Pb6SeTe5 (P-1, no. 2), arsenic on the tellurium site (site 2 of 3), 1 in 10 by DFT (PBEsol) => calculated widest gap near the Fermi level 0.496 eV, calculated gap between filled and empty levels 0.000 eV
Pb2TiSnO6 (P4mm, no. 99), barium on the lead site (site 1 of 2), 1 in 8 by DFT (PBE) => calculated widest gap near the Fermi level 1.123 eV, calculated gap between filled and empty levels 1.123 eV
AuAlC2N4 (C2/m, no. 12), neutral native aluminum interstitial, 24-atom cell by HSE06 hybrid DFT => calculated widest gap near the Fermi level 1.326 eV, calculated gap between filled and empty levels 0.000 eV
MgCdTe2 (P3m1, no. 156), neutral native magnesium interstitial, 36-atom cell by HSE06@PBE => calculated widest gap near the Fermi level 0.990 eV, calculated gap between filled and empty levels 0.951 eV